{"formula": "orthorhombic Nd₂Co₂SiC", "sg": "Immm, #71", "xc": "r2SCAN meta-GGA", "field gradient Vzz (C) [×10²¹ V/m²]": -2.78, "field gradient's asymmetry (C)": 0.25}
{"formula": "trigonal LiGaSiF₆", "sg": "P312, #149", "xc": "r2SCAN + SOC", "valence spin splitting [meV]": 2, "conduction spin splitting [meV]": 0.00}
{"formula": "monoclinic Pd₆CuSb₂", "sg": "C2/m, #12", "xc": "r2SCAN meta-GGA", "states at the Fermi level [per eV per atom]": 0.38}
{"formula": "monoclinic AuPuBr₄", "sg": "C2/c, #15", "xc": "r2SCAN+rVV10", "energy above hull [meV/atom]": 105, "cohesive energy [eV/atom]": 3.46, "density [g/cm³]": 6.29, "formation energy with spin-orbit coupling [eV/atom]": -1.190}